Calculated properties

r2SCAN meta-GGA gives Fe2NiB (I-4, no. 82) a total magnetic moment per atom of 1.38 μB/atom.
HSE06 hybrid DFT predicts that half-Heusler TbPtBi has a total magnetic moment per atom of 2.00 μB/atom.
r2SCAN meta-GGA gives Fe2PtPdNi4 (P4/mmm) a total magnetic moment per atom of 1.30 μB/atom.
HSE06 hybrid DFT predicts that TlPrS2 (R-3m, no. 166) has a total magnetic moment per atom of 0.50 μB/atom.
r2SCAN meta-GGA predicts that Ir2Co7Ni (P3m1, no. 156) has a total magnetic moment per atom of 1.44 μB/atom.
HISS gives Mn2MoN (R3m, no. 160) (-1% equibiaxial strain in (11-20)) a total magnetic moment per atom of 1.37 μB/atom.
r2SCAN+rVV10 gives Co2PdNi6 (C2/m, no. 12) a total magnetic moment per atom of 0.94 μB/atom.
GGA-PBEsol gives Fe7InCN (P4/nmm, no. 129) a total magnetic moment per atom of 1.04 μB/atom.
HSE06 hybrid DFT gives Fe2Au5Si (Pbam, no. 55) (lattice fixed to that of Fe2Rh5Si) a total magnetic moment per atom of 0.77 μB/atom.
DFT-LDA predicts that UCo2Si2 (Fmmm) has a total magnetic moment per atom of 0.00 μB/atom.
TM predicts that MnCr2SnSe6 (R3, no. 146) (lattice fixed to that of MnCr2GeSe6) has a total magnetic moment per atom of 1.08 μB/atom.
GGA-PBEsol gives Mn2Co5Pt (P4mm) a total magnetic moment per atom of 1.89 μB/atom.
When CoPd3 (phase not stated) at ambient pressure is measured, the saturation moment per atom is 0.84 μB. GGA-PBEsol predicts that CoPd3 (R-3m, no. 166) (under 5 GPa pressure) has a total magnetic moment per atom of 0.72 μB/atom.
r2SCAN meta-GGA gives Fe5Al6 (Immm, no. 71) (-0.5% equibiaxial strain in (010)) a total magnetic moment per atom of 0.68 μB/atom.
DFT-LDA predicts that K3CeP2S8 (P2_1/c, no. 14) has a total magnetic moment per atom of 0.07 μB/atom.
r2SCAN0 predicts that C16Co2F24Se8 (P-1, no. 2) has a total magnetic moment per atom of 0.04 μB/atom.
r2SCAN meta-GGA gives ordered CoNiGe0.5Si0.5 (P4mm, no. 99) (lattice fixed to that of Pt2Ni2GeSi) a total magnetic moment per atom of 0.32 μB/atom.
r2SCAN meta-GGA predicts that RuCoNiCu2Al5 (Amm2, no. 38) (-1.2% strain applied along the [001] axis) has a total magnetic moment per atom of 0.05 μB/atom.
GGA-PBEsol gives Y3MnAl3Sn2 (P-62m, no. 189) a total magnetic moment per atom of 0.19 μB/atom.
WC gives Mn2HgGa (P4/mmm, no. 123) (lattice fixed to that of Mn2ZnGa) a total magnetic moment per atom of 1.23 μB/atom.
GGA-PBEsol gives Sr3Cu2Fe2O5S2 (I4/mmm, no. 139) a total magnetic moment per atom of 0.51 μB/atom.
r2SCAN meta-GGA gives B2 CuTi (Pm-3m, no. 221) a total magnetic moment per atom of 0.47 μB/atom.
r2SCAN meta-GGA predicts that Ta4V5 (P-3m1, no. 164) (lattice fixed to that of Ta4Nb5) has a total magnetic moment per atom of 0.81 μB/atom.
GGA-PBEsol predicts that CoPd2 (Cmcm) (spins up-down-up-down) has a total magnetic moment per atom of 0.00 μB/atom.